First-principles data

crystal & system & theory & remark & E$_{TS}$ − E$_{IS}$, with the adsorbed reactant as initial state [eV] \\
\hline
the reaction HCOOH* → COOH* + H* on Rh(111) precovered with 1.9 (Cp) per nm² & 1.57 nm² cell & rev-vdW-DF2 & this method missed its lab check on clean surfaces' barriers; an adsorbed state may be short-lived & 0.41 \\